Calculated properties

We ran ωB97M-V//ωB97X-D3(BJ) on the gas-phase dissociation Si(NMe2)(OMe)⁺ → Si(OMe)⁺ + NMe2 (remark: not checked against measurements) and found that its dissociation energy at 0 K is 1.91 eV. When the gas-phase dissociation SiMe2(OH)⁺ → SiMe(OH) + CH3⁺ is calculated with ωB97M-V//ωB97X-D3(BJ) (remark: not checked against measurements), the dissociation energy at 0 K is 5.82 eV. We ran ωB97M-V//ωB97X-D3(BJ) on the gas-phase dissociation Co(MeCp)(CO)2⁺ → Co(MeCp)(CO)⁺ + CO (remark: not checked against measurements; the double hybrid and the other functionals disagree; a ground state's spin is unsure) and found that its dissociation energy at 0 K is 1.49 eV. We ran ωB97M-V//ωB97X-D3(BJ) on the gas-phase dissociation Ta(NtBu)(NH2)3⁺ → Ta(NH2)3⁺ + NtBu (remark: not checked against measurements) and found that its dissociation energy at 0 K is 4.01 eV. When the gas-phase dissociation InH2(NHMe)⁻ → InH2 + NHMe⁻ is calculated with ωB97M-V//ωB97X-D3(BJ) (remark: not checked against measurements), the dissociation energy at 0 K is 2.89 eV. We ran ωB97M-V//ωB97X-D3(BJ) on the gas-phase dissociation SiCl4(NHMe2)⁺ (in loosely held pieces) → SiCl4 + HNMe2⁺ (remark: not checked against measurements) and found that its dissociation energy at 0 K is 0.35 eV. We ran ωB97M-V//ωB97X-D3(BJ) on the gas-phase dissociation 2-C4F6⁻ → CF3CC + CF3⁻ (parent molecule: hexafluoro-2-butyne) (remark: not checked against measurements) and found that its dissociation energy at 0 K is 4.58 eV. We ran ωB97M-V//ωB97X-D3(BJ) on loss of F⁻ from gaseous HCOF⁻ to give HCO (remark: not checked against measurements; the ion is at best metastable) and found that its dissociation energy at 0 K is 1.21 eV. We ran ωB97M-V//ωB97X-D3(BJ) on the gas-phase dissociation Ir(NMe2)2⁻ → Ir(NMe2) + NMe2⁻ (remark: not checked against measurements) and found that its dissociation energy at 0 K is 3.86 eV. We ran ωB97M-V//ωB97X-D3(BJ) on removal of one neutral chlorine atom from SiFClBr₂⁺ in vacuum to leave SiFBr₂⁺ (remark: not checked against measurements) and found that its dissociation energy at 0 K is 1.92 eV. We ran ωB97M-V//ωB97X-D3(BJ) on the gas-phase dissociation PhNO2⁺ → Ph⁺ + NO2 (parent molecule: nitrobenzene) (remark: not checked against measurements) and found that its dissociation energy at 0 K is 1.47 eV. We ran ωB97M-V//ωB97X-D3(BJ) on the gas-phase reaction CH₃CHF⁻ → CHF + CH₃⁻ (parent molecule: 1-fluoroethyl radical) (remark: not checked against measurements) and found that its dissociation energy at 0 K is 3.78 eV. When the reaction GaCl₃(NH₃)⁺(g) → GaCl₃(g) + NH₃⁺(g) is calculated with ωB97M-V//ωB97X-D3(BJ) (remark: not checked against measurements), the dissociation energy at 0 K is 1.16 eV. When anion dissociation (CuCl₂⁻ → CuCl⁻ + Cl, gas phase) is calculated with ωB97M-V//ωB97X-D3(BJ) (remark: not checked against measurements; the double hybrid and the other functionals disagree), the dissociation energy at 0 K is 5.46 eV. When the gas-phase dissociation AlMe(OiPr)⁺ → AlMe⁺ + OiPr is calculated with ωB97M-V//ωB97X-D3(BJ) (remark: not checked against measurements), the dissociation energy at 0 K is 4.87 eV. We ran ωB97M-V//ωB97X-D3(BJ) on the gas-phase dissociation LaCl2(NHMe)⁻ → LaCl(NHMe)⁻ + Cl (remark: not checked against measurements) and found that its dissociation energy at 0 K is 5.39 eV.